Calculations on BrH8ISb2 [P4mm] with RPA@r2SCAN yield an energy of mixing ΔE_mix (reference states: SbH4Br and SbH4I, both in space group P4/nmm) of 6.189 meV atom⁻¹.